Calculated properties

crystal	system	functional	d_Cl-Hf [Å]	H···A distance as acceptor A in O–H···A [Å]	height relative to the topmost heavy atom of the surface before adsorption [Å]
hydroxylated monoclinic HfO2(-111), with 2.3 terminal OH and 2.3 bridging OH per nm²	Cl atom (bonded to Hf; accepting an H bond from O) of intact adsorbed HfCp2Cl2, coverage 0.76 per nm²	r2SCAN+rVV10	2.58	2.24	2.2